## wurtzite aluminum nitride, N-site C, 12.5% C-doped
r2SCAN meta-GGA results
total spin moment ms of the cell: 1 μB
largest single-site spin moment (m_max): 0.345 μB

## PbBr2 in P3m1, neutral Br vacancy (site 2 of 6), 36-atom cell
optB88-vdW results
total spin moment ms of the cell: 0.985 μB
largest single-site spin moment (m_max): 0.154 μB

## carbon (C), N on a lattice site in a sheet, 12.5% N-doped
DFT (PBE) results
remark: doubtful
total spin moment ms of the cell: 0.166 μB
largest single-site spin moment (m_max): 0.021 μB

## GaAlO3 in R-3, Co substituting for Ga, 1 in 8
DFT (PBE) results
total spin moment ms of the cell: 4 μB
largest single-site spin moment (m_max): 2.999 μB

## β-gallium(II) sulfide in P6_3/mmc, #194, Ga-site Cd, 1-in-16 doping, with -2.25% equibiaxial strain parallel to (0001)
DFT-LDA results
remark: doubtful
total spin moment ms of the cell: 0.294 μB
largest single-site spin moment (m_max): 0.027 μB

## AuBr in P42/ncm, Pt substituting for Au, 1 in 16
r2SCAN meta-GGA results
remark: doubtful
total spin moment ms of the cell: 0.333 μB
largest single-site spin moment (m_max): 0.131 μB

## α-tungstic oxide in P4/nmm, #129, neutral O self-interstitial, cell size N_atoms = 32
DFT (PBEsol) results
total spin moment ms of the cell: 2.01 μB

## ordered Ge0.25Si0.75O2 in C2, #5, Si-site Ga (site 1 of 2), 1-in-6 replacement
WC results
total spin moment ms of the cell: 1 μB
largest single-site spin moment (m_max): 0.134 μB

## ordered Mg0.5Zn0.5O in P3m1, #156, neutral Mg vacancy (site 1 of 3), cell size N_atoms = 36
DFT-LDA results
remark: doubtful: the moment doesn't fit the electron count, so bands are partly filled on this k-mesh
total spin moment ms of the cell: 1.682 μB
largest single-site spin moment (m_max): 0.345 μB

## willemite-II silicon nitride in I-43d, #220, Si-site B, 1-in-12 replacement
r²SCAN+rVV10 results
total spin moment ms of the cell: 1 μB
largest single-site spin moment (m_max): 0.082 μB

## zirconium germanate (ZrGeO4) in P4/nbm, #125, Ge-site Bi, 1-in-4 replacement
r2SCAN meta-GGA results
total spin moment ms of the cell: 1 μB
largest single-site spin moment (m_max): 0.137 μB

## Ag6Sc3Na3As4P2 in P321, #150, neutral Ag-on-As antisite defect (next to 6 Ag and 3 Na), cell size N_atoms = 36
DFT-LDA results
remark: doubtful
total spin moment ms of the cell: 0.000 μB
largest single-site spin moment (m_max): 0.000 μB